Calculated properties

AgSnBi (P4/nmm) by PBEsol -> near-Fermi-level density of states (DOS, window half-width ≈ 0.4 eV) 0.507 states/eV per atom
HfTa3SiC2 (Cmcm), on the lattice of HfZr3SiC2 by PBEsol -> near-Fermi-level density of states (DOS, window half-width ≈ 0.4 eV) 0.459 states/eV per atom
TaVS5 (P-1) by AM05 -> near-Fermi-level density of states (DOS, window half-width ≈ 0.4 eV) 0.508 states/eV per atom
Cu4Cd3PbBi4 (P-43m) by vdW-DF3-opt1 -> near-Fermi-level density of states (DOS, window half-width ≈ 0.4 eV) 0.345 states/eV per atom
TiCr2NbO8 (C222), at 3 GPa by vdW-DF-cx -> near-Fermi-level density of states (DOS, window half-width ≈ 0.4 eV) 0.284 states/eV per atom, degree of spin polarisation around E_F 98.48 %, largest local magnetic moment (spin contribution) 2.329 μB
silver aluminium telluride (Pmn21) by PBEsol (remark: doubtful: it relaxed to a cell whose proportions differ from the given one's by over 8%) -> near-Fermi-level density of states (DOS, window half-width ≈ 0.4 eV) 0.066 states/eV per atom, energy relative to the ordered I-42d structure 71.76 meV atom⁻¹
Hf3TiSe5Te3 (P3m1), +0.8% uniaxial strain along [1-100] by r2SCAN+D3(BJ) (remark: doubtful) -> near-Fermi-level density of states (DOS, window half-width ≈ 0.4 eV) 0.254 states/eV per atom
ZrGe5As8 (I-4) by r2SCAN -> near-Fermi-level density of states (DOS, window half-width ≈ 0.4 eV) 0.295 states/eV per atom
DyPo (R-3m) by SCAN+rVV10 -> near-Fermi-level density of states (DOS, window half-width ≈ 0.4 eV) 1.114 states/eV per atom, largest local magnetic moment (spin contribution) 4.363 μB
WCr10 (C2/m), +1% biaxial strain in the (010) plane by PBEsol -> near-Fermi-level density of states (DOS, window half-width ≈ 0.4 eV) 0.777 states/eV per atom, strain energy 4.244 meV atom⁻¹, half-trace of the in-plane stress tensor (compression negative) 5.735 GPa
Li2GaMnSe4 (P2/m), spins alternating (001) planes by N12 -> near-Fermi-level density of states (DOS, window half-width ≈ 0.4 eV) 0.398 states/eV per atom, largest local magnetic moment (spin contribution) 3.259 μB
La4OsRhFe2Si8 (Cm), +1.5% biaxial strain in the (001) plane, other dimensions held by PBEsol -> near-Fermi-level density of states (DOS, window half-width ≈ 0.4 eV) 0.546 states/eV per atom, strain energy 7.413 meV atom⁻¹, half-trace of the in-plane stress tensor (compression negative) 4.379 GPa
Al3B3N4As2 (P3m1), on the lattice of Al3B3N4P2 by r2SCAN+rVV10 (remark: doubtful: the average over energy may be far from the value at the Fermi level itself, and can even change the other way) -> near-Fermi-level density of states (DOS, window half-width ≈ 0.4 eV) 0.088 states/eV per atom
Zn2In2GaGe (P-1), P-1 order with 33% unlike pairs by HSE06 -> near-Fermi-level density of states (DOS, window half-width ≈ 0.4 eV) 0.307 states/eV per atom
HfNbMo2N4 (P-3m1), P-3m1 order with 33% unlike pairs by BLYP -> near-Fermi-level density of states (DOS, window half-width ≈ 0.4 eV) 0.506 states/eV per atom
La2PdGa3 (Fmmm) by r2SCAN -> near-Fermi-level density of states (DOS, window half-width ≈ 0.4 eV) 0.699 states/eV per atom
Nb2Pt2S6TeSe (Cm) by GFN1-xTB (tight binding) -> near-Fermi-level density of states (DOS, window half-width ≈ 0.4 eV) 0.611 states/eV per atom
Ca8Ni3Pt (Pm), -2.4% uniaxial strain along [001] by r2SCAN -> near-Fermi-level density of states (DOS, window half-width ≈ 0.4 eV) 0.699 states/eV per atom, strain energy 2.218 meV atom⁻¹, stress along the uniaxial loading direction (positive for tension) -0.989 GPa
CdSn3Zn2O6 (Cmm2) by r2SCAN+rVV10 -> near-Fermi-level density of states (DOS, window half-width ≈ 0.4 eV) 0.121 states/eV per atom
PdCrO4 (Cmmm), spins parallel by r2SCAN -> near-Fermi-level density of states (DOS, window half-width ≈ 0.4 eV) 0.344 states/eV per atom, degree of spin polarisation around E_F 83.48 %, largest local magnetic moment (spin contribution) 2.135 μB
Co3Zn2B2 (Cmmm), spins alternating (001) planes by PBEsol (remark: doubtful: the average over energy may be far from the value at the Fermi level itself, and can even change the other way) -> near-Fermi-level density of states (DOS, window half-width ≈ 0.4 eV) 0.732 states/eV per atom
In5AlP2As4 (P4mm) by WC -> near-Fermi-level density of states (DOS, window half-width ≈ 0.4 eV) 0.453 states/eV per atom
VNi3Se4 (P-42m) by SG4 -> near-Fermi-level density of states (DOS, window half-width ≈ 0.4 eV) 0.852 states/eV per atom, energy relative to the ordered P-43m structure 96.86 meV atom⁻¹
AlGaSnBi2 (P4/nmm) by PBEsol -> near-Fermi-level density of states (DOS, window half-width ≈ 0.4 eV) 0.526 states/eV per atom